Computed values

Tl2MnSnCl6 (space group R-3), (11-20) surface, 7.4 Å film | r2SCAN meta-GGA (remark: not the ground state) | CBM depth below vacuum: 3.3 eV
AlGa2N3 (space group Cmc21), (100) surface plane, 14.2 Å thick | r2SCAN meta-GGA | CBM depth below vacuum: 3.4 eV
Tl2SeI4 (space group I4/mmm), (101) surface plane, 11.7 Å thick | HSE06 hybrid DFT | CBM depth below vacuum: 3.6 eV
ordered PtS1.5Se0.5, 2D form | MS-PBEl (remark: doubtful) | CBM depth below vacuum: 4.5 eV
Rb2KAt3 (space group P-3m1), (11-20) surface plane, 7.8 Å thick | HSE06 hybrid DFT | CBM depth below vacuum: 2.0 eV
Ga2AlBAs4 (space group Cm), (010) surface, 3.8 Å film | DFT-LDA | CBM depth below vacuum: 3.9 eV
AgPS (space group Pnma), (100) surface, 17.7 Å film | HSE06 hybrid DFT | CBM depth below vacuum: 4.2 eV
BaMg2O3 (space group Immm), (100) surface plane, 5.3 Å thick | HSE06 hybrid DFT | CBM depth below vacuum: 1.8 eV
Mg2Zn3S5 (space group I-4m2), (100) surface, 5.8 Å film | HISS | CBM depth below vacuum: 3.0 eV
HgGeSb2 (space group I-42d), (110) surface plane, 4.5 Å thick | DFT (PBEsol) | CBM depth below vacuum: 4.4 eV
Rb2HOBr (space group P21/m), (010) surface plane, 6.6 Å thick | r2SCAN meta-GGA | CBM depth below vacuum: 1.0 eV
KIrS2, (11-20)-cut slab, around 11 Å in thickness, indices relative to the ordered structure's axes, outermost K exchanged for Rb | DFT (PBEsol) | CBM depth below vacuum: 2.6 eV
Pb4SnSSe4 (space group C2/m), (110) surface plane, 8.1 Å thick | r2SCAN+SOC | CBM depth below vacuum: 3.8 eV
ordered HfS1.75Se0.25 (space group Cm), 2D form, 2-layer slab | r2SCAN+rVV10 | CBM depth below vacuum: 5.1 eV
MgY2F8 (space group C2/m), (001) surface plane, 8.6 Å thick | DFT (PBEsol) | CBM depth below vacuum: 1.4 eV
YScIn2N4 (space group P21/m), (010) surface plane, 8.3 Å thick | HSE06 hybrid DFT | CBM depth below vacuum: 3.5 eV
MgCdZn3Te5 (space group Cm), (010) surface plane, 8.8 Å thick | DFT (PBEsol) | CBM depth below vacuum: 3.5 eV
ScOBr, 2D form | r2SCAN meta-GGA | CBM depth below vacuum: 3.9 eV
PbS (space group P21/m), (010) surface plane, 6.0 Å thick | r2SCAN meta-GGA | CBM depth below vacuum: 4.1 eV [measured: PbS (Fm-3m): electron affinity = 4.6 eV (300 K)]
CsBr, (10-10)-cut slab, ~13 Å thick | N12 | CBM depth below vacuum: 1.1 eV
InAl3N2P2 (space group P3m1), (11-20) surface, 5.3 Å film | HSE06 hybrid DFT | CBM depth below vacuum: 3.9 eV
La3CuO6 (space group P2/m), (110) surface plane, 6.3 Å thick | HSE06 hybrid DFT | CBM depth below vacuum: 3.5 eV
Y2Se3 (space group Fddd), (001) surface plane, 12.1 Å thick | r2SCAN meta-GGA | CBM depth below vacuum: 3.4 eV
Cs2NaScH6, (110)-cut slab, approx. thickness 9 Å, F instead of the outermost H | optB88-vdW | CBM depth below vacuum: 2.5 eV